Computed values

HISS+SOC predicts that a neutral S antisite on the Te site (next to 4 Hg) in orthorhombic CdHg3S2Te2 (Amm2, orthorhombic) (simulation box of 32 atoms) has a calculated largest energy gap near the Fermi level of 0.295 eV and a calculated highest occupied to lowest unoccupied eigenvalue gap of 0.295 eV. HSE gives Al substituting for Cd (site 4 of 4) in MgCd2S3 (P3m1) (1 in 12) a calculated largest energy gap near the Fermi level of 2.238 eV and a calculated highest occupied to lowest unoccupied eigenvalue gap of 0.000 eV.